DFT-HSE06 run on potassium vanadium chloride KVCl3 in P63/mmc, No. 194 (remark: not the ground state) finished: D_calc = 2.471 g/cm^3, average nearest-neighbor distance ⟨dNN⟩ = 2.691 angstrom, unit cell dimension a = 7.000 angstrom, c lattice constant = 6.220 angstrom, average of the 12 shortest interatomic distances from the K site = 3.626 angstrom; vs observed: a = 6.9, c = 5.98 Å (hexagonal, CsNiCl3 type)
DFT-r2SCAN run on Nb2W2CN3 in Pmm2 finished: D_calc = 11.86 g/cm^3, average nearest-neighbor distance ⟨dNN⟩ = 2.191 angstrom, unit cell dimension a = 2.869 angstrom, b lattice parameter = 2.927 angstrom, c lattice constant = 10.13 angstrom, average of the 6 shortest interatomic distances from the Nb site = 2.245 angstrom
DFT-r2SCAN run on TiMo3 intermetallic in P4/mmm, No. 123 finished: D_calc = 8.960 g/cm^3, average nearest-neighbor distance ⟨dNN⟩ = 2.724 angstrom, unit cell dimension a = 4.446 angstrom, c lattice constant = 3.148 angstrom, smallest separation between any molybdenum atom and another atom = 2.724 angstrom
DFT-r2SCAN run on Co3NiSi8 in Pm-3m, +3% biaxial strain in the (110) plane finished: D_calc = 4.903 g/cm^3, average nearest-neighbor distance ⟨dNN⟩ = 2.313 angstrom, minimum first-shell distance around Co = 2.309 angstrom, longest Co–X distance (X = first-shell neighbor) = 2.341 angstrom, strain perpendicular to the (110) plane = -2.662 %
DFT-PBEsol run on erbium iridium silicide ErIrSi3 in I4mm, No. 107 finished: D_calc = 8.816 g/cm^3, average nearest-neighbor distance ⟨dNN⟩ = 2.469 angstrom, unit cell dimension a = 4.131 angstrom, c lattice constant = 9.795 angstrom, average of the 17 shortest interatomic distances from the Er site = 3.194 angstrom
DFT-r2SCAN run on zirconium indium nitride Zr2InN in R-3m, No. 166 finished: D_calc = 7.388 g/cm^3, average nearest-neighbor distance ⟨dNN⟩ = 2.488 angstrom, unit cell dimension a = 3.283 angstrom, c lattice constant = 22.48 angstrom, average of the 12 shortest interatomic distances from the In site = 3.206 angstrom; vs observed: Zr2InN (hexagonal, P63/mmc): density 7.53 g/cm³ (X-ray density)
DFT-r2SCAN run on LiTiRhPb in F-43m, +0.5% uniaxial strain along [001] finished: D_calc = 9.428 g/cm^3, average nearest-neighbor distance ⟨dNN⟩ = 2.753 angstrom, minimum first-shell distance around Ti = 2.753 angstrom, longest Ti–X distance (X = first-shell neighbor) = 2.753 angstrom, strain averaged over the two transverse directions = -0.194 %
DFT-r2SCAN run on GePbSi3C4Sn in P1, No. 1 finished: D_calc = 6.056 g/cm^3, average nearest-neighbor distance ⟨dNN⟩ = 2.017 angstrom, unit cell dimension a = 4.926 angstrom, b lattice parameter = 5.911 angstrom, c lattice constant = 5.944 angstrom, average distance from Si to its 3 nearest neighbors = 1.925 angstrom
DFT-r2SCAN run on Al3Pt intermetallic in Pm-3m, No. 221 finished: D_calc = 7.732 g/cm^3, average nearest-neighbor distance ⟨dNN⟩ = 2.757 angstrom, unit cell dimension a = 3.899 angstrom, average of the 12 shortest interatomic distances from the Al site = 2.757 angstrom
DFT-r2SCAN run on Hf2CuC in P63/mmc finished: D_calc = 11.71 g/cm^3, average nearest-neighbor distance ⟨dNN⟩ = 2.408 angstrom, unit cell dimension a = 3.256 angstrom, c lattice constant = 13.36 angstrom, average of the 3 shortest interatomic distances from the Hf site = 2.285 angstrom
DFT-r2SCAN run on NaICl2 in P63/mmc, No. 194 finished: D_calc = 2.856 g/cm^3, average nearest-neighbor distance ⟨dNN⟩ = 2.643 angstrom, unit cell dimension a = 4.361 angstrom, c lattice constant = 15.59 angstrom, average of the 6 shortest interatomic distances from the Na site = 2.843 angstrom
DFT-r2SCAN run on Al2SiS in I-42d, No. 122 finished: D_calc = 2.196 g/cm^3, average nearest-neighbor distance ⟨dNN⟩ = 2.406 angstrom, unit cell dimension a = 5.539 angstrom, c lattice constant = 11.25 angstrom, average of the 4 shortest interatomic distances from the S site = 2.420 angstrom
DFT-PBEsol run on iron cobalt nickel germanide Fe3CoNi2Ge2 in Fmmm, No. 69 finished: D_calc = 9.030 g/cm^3, average nearest-neighbor distance ⟨dNN⟩ = 2.476 angstrom, unit cell dimension a = 6.983 angstrom, b lattice parameter = 7.022 angstrom, c lattice constant = 7.337 angstrom, average of the 12 shortest interatomic distances from the Co site = 2.516 angstrom
HSE06+D3 run on Ti3SeO5 in P31m, No. 157 finished: D_calc = 3.717 g/cm^3, average nearest-neighbor distance ⟨dNN⟩ = 2.015 angstrom, unit cell dimension a = 5.281 angstrom, c lattice constant = 5.596 angstrom, average of the 3 shortest interatomic distances from the Se site = 2.546 angstrom
DFT-PBEsol run on RbO2Cl in C2/c, No. 15 finished: D_calc = 2.665 g/cm^3, average nearest-neighbor distance ⟨dNN⟩ = 1.895 angstrom, unit cell dimension a = 7.391 angstrom, b lattice parameter = 7.344 angstrom, c lattice constant = 7.533 angstrom, β (conventional cell) = 111.2 degrees
DFT-r2SCAN run on SrScAg5 intermetallic in I-4m2, No. 119 finished: D_calc = 7.506 g/cm^3, average nearest-neighbor distance ⟨dNN⟩ = 2.859 angstrom, unit cell dimension a = 7.331 angstrom, c lattice constant = 5.531 angstrom, average of the 10 shortest interatomic distances from the Sc site = 2.951 angstrom